{"formula": "Al₂Mg₁₀Ba", "sg": "Fmmm", "xc": "DFT-r2SCAN", "absorption cross section per particle volume (C_abs/V) for a small sphere immersed in water, 400 to 700 nm [μm²/μm³]": 9.6, "absorption cross section per particle volume (C_abs/V) for a small sphere immersed in water, 700 to 1350 nm [μm²/μm³]": 2.4}
{"formula": "ZnTb", "sg": "Pm-3m", "xc": "DFT-r2SCAN", "absorption cross section per particle volume (C_abs/V) for a small sphere immersed in water, 400 to 700 nm [μm²/μm³]": 16, "absorption cross section per particle volume (C_abs/V) for a small sphere immersed in water, 700 to 1350 nm [μm²/μm³]": 5.8}
{"formula": "GaRu₃Ti₂", "sg": "P-3m1", "xc": "DFT-r2SCAN", "absorption cross section per particle volume (C_abs/V) for a small sphere immersed in water, 400 to 700 nm [μm²/μm³]": 6.4, "absorption cross section per particle volume (C_abs/V) for a small sphere immersed in water, 700 to 1350 nm [μm²/μm³]": 3.4}
{"formula": "Sr2Au2In", "sg": "P4/mbm", "xc": "DFT-r2SCAN", "absorption cross section per particle volume (C_abs/V) for a small sphere immersed in water, 400 to 700 nm [μm²/μm³]": 29, "absorption cross section per particle volume (C_abs/V) for a small sphere immersed in water, 700 to 1350 nm [μm²/μm³]": 8.4}
{"formula": "AuCo₂Th₂", "sg": "Cmmm", "xc": "DFT-r2SCAN", "absorption cross section per particle volume (C_abs/V) for a small sphere immersed in water, 400 to 700 nm [μm²/μm³]": 13, "absorption cross section per particle volume (C_abs/V) for a small sphere immersed in water, 700 to 1350 nm [μm²/μm³]": 4.2}
{"formula": "LiAg2ZnCl6", "sg": "P1", "xc": "DFT-r2SCAN", "absorption cross section per particle volume (C_abs/V) for a small sphere immersed in water, 400 to 700 nm [μm²/μm³]": 7.4, "absorption cross section per particle volume (C_abs/V) for a small sphere immersed in water, 700 to 1350 nm [μm²/μm³]": 5.4}
{"formula": "AuLa₄O₇", "sg": "C2/m", "xc": "DFT-r2SCAN", "absorption cross section per particle volume (C_abs/V) for a small sphere immersed in water, 400 to 700 nm [μm²/μm³]": 1.7, "absorption cross section per particle volume (C_abs/V) for a small sphere immersed in water, 700 to 1350 nm [μm²/μm³]": 12}
{"formula": "Sn₃Pd₂La₃", "sg": "Cmcm", "xc": "DFT-r2SCAN", "absorption cross section per particle volume (C_abs/V) for a small sphere immersed in water, 400 to 700 nm [μm²/μm³]": 16, "absorption cross section per particle volume (C_abs/V) for a small sphere immersed in water, 700 to 1350 nm [μm²/μm³]": 5.7}
{"formula": "RhZr₅", "sg": "P4/mmm", "xc": "DFT-r2SCAN", "absorption cross section per particle volume (C_abs/V) for a small sphere immersed in water, 400 to 700 nm [μm²/μm³]": 15, "absorption cross section per particle volume (C_abs/V) for a small sphere immersed in water, 700 to 1350 nm [μm²/μm³]": 4.8}
{"formula": "HfNiGa", "sg": "P-62m", "xc": "DFT-r2SCAN", "absorption cross section per particle volume (C_abs/V) for a small sphere immersed in water, 400 to 700 nm [μm²/μm³]": 10, "absorption cross section per particle volume (C_abs/V) for a small sphere immersed in water, 700 to 1350 nm [μm²/μm³]": 3.7}
{"formula": "BaBe13", "sg": "Fm-3c", "xc": "DFT-r2SCAN", "absorption cross section per particle volume (C_abs/V) for a small sphere immersed in water, 400 to 700 nm [μm²/μm³]": 15, "absorption cross section per particle volume (C_abs/V) for a small sphere immersed in water, 700 to 1350 nm [μm²/μm³]": 5.3}
{"formula": "AlIrNiY₂", "sg": "Imm2", "xc": "DFT-r2SCAN", "absorption cross section per particle volume (C_abs/V) for a small sphere immersed in water, 400 to 700 nm [μm²/μm³]": 18, "absorption cross section per particle volume (C_abs/V) for a small sphere immersed in water, 700 to 1350 nm [μm²/μm³]": 5.7}
{"formula": "Sn₂In₂Ag₅", "sg": "P-1", "xc": "DFT-r2SCAN", "absorption cross section per particle volume (C_abs/V) for a small sphere immersed in water, 400 to 700 nm [μm²/μm³]": 8.8, "absorption cross section per particle volume (C_abs/V) for a small sphere immersed in water, 700 to 1350 nm [μm²/μm³]": 2.2}
{"formula": "AlAu₄Ag₂Ca", "sg": "R-3m", "xc": "DFT-r2SCAN", "absorption cross section per particle volume (C_abs/V) for a small sphere immersed in water, 400 to 700 nm [μm²/μm³]": 18, "absorption cross section per particle volume (C_abs/V) for a small sphere immersed in water, 700 to 1350 nm [μm²/μm³]": 3.1}
{"formula": "Ag₃Pt₂Ba₃", "sg": "Cmcm", "xc": "DFT-r2SCAN", "absorption cross section per particle volume (C_abs/V) for a small sphere immersed in water, 400 to 700 nm [μm²/μm³]": 21, "absorption cross section per particle volume (C_abs/V) for a small sphere immersed in water, 700 to 1350 nm [μm²/μm³]": 8.5}
{"formula": "Ga₁₂Cu₆Ca", "sg": "R-3m", "xc": "DFT-r2SCAN", "absorption cross section per particle volume (C_abs/V) for a small sphere immersed in water, 400 to 700 nm [μm²/μm³]": 7.6, "absorption cross section per particle volume (C_abs/V) for a small sphere immersed in water, 700 to 1350 nm [μm²/μm³]": 1.9}
{"formula": "SnZnAu₁₄", "sg": "P4/mmm", "xc": "DFT-r2SCAN", "absorption cross section per particle volume (C_abs/V) for a small sphere immersed in water, 400 to 700 nm [μm²/μm³]": 27, "absorption cross section per particle volume (C_abs/V) for a small sphere immersed in water, 700 to 1350 nm [μm²/μm³]": 1.7}
{"formula": "PdRhTiMg", "sg": "F-43m", "xc": "DFT-r2SCAN", "absorption cross section per particle volume (C_abs/V) for a small sphere immersed in water, 400 to 700 nm [μm²/μm³]": 14, "absorption cross section per particle volume (C_abs/V) for a small sphere immersed in water, 700 to 1350 nm [μm²/μm³]": 6.8}
{"formula": "AuPdW", "sg": "P4/nmm", "xc": "DFT-r2SCAN", "absorption cross section per particle volume (C_abs/V) for a small sphere immersed in water, 400 to 700 nm [μm²/μm³]": 13, "absorption cross section per particle volume (C_abs/V) for a small sphere immersed in water, 700 to 1350 nm [μm²/μm³]": 3.8}
{"formula": "Be₈Re₃W", "sg": "P3m1", "xc": "DFT-r2SCAN", "absorption cross section per particle volume (C_abs/V) for a small sphere immersed in water, 400 to 700 nm [μm²/μm³]": 12, "absorption cross section per particle volume (C_abs/V) for a small sphere immersed in water, 700 to 1350 nm [μm²/μm³]": 4.7}
{"formula": "InGa2Sn4", "sg": "Cmmm", "xc": "DFT-r2SCAN", "absorption cross section per particle volume (C_abs/V) for a small sphere immersed in water, 400 to 700 nm [μm²/μm³]": 5.3, "absorption cross section per particle volume (C_abs/V) for a small sphere immersed in water, 700 to 1350 nm [μm²/μm³]": 1.4}
{"formula": "AlNiPt₂", "sg": "I4/mmm", "xc": "DFT-r2SCAN", "absorption cross section per particle volume (C_abs/V) for a small sphere immersed in water, 400 to 700 nm [μm²/μm³]": 14, "absorption cross section per particle volume (C_abs/V) for a small sphere immersed in water, 700 to 1350 nm [μm²/μm³]": 5.1}
{"formula": "RhNb₂Si₂", "sg": "P4/mbm", "xc": "DFT-r2SCAN", "absorption cross section per particle volume (C_abs/V) for a small sphere immersed in water, 400 to 700 nm [μm²/μm³]": 12, "absorption cross section per particle volume (C_abs/V) for a small sphere immersed in water, 700 to 1350 nm [μm²/μm³]": 3.9}
{"formula": "Sc2Rh5SnGe2", "sg": "P4/mbm", "xc": "DFT-r2SCAN", "absorption cross section per particle volume (C_abs/V) for a small sphere immersed in water, 400 to 700 nm [μm²/μm³]": 14, "absorption cross section per particle volume (C_abs/V) for a small sphere immersed in water, 700 to 1350 nm [μm²/μm³]": 4.6}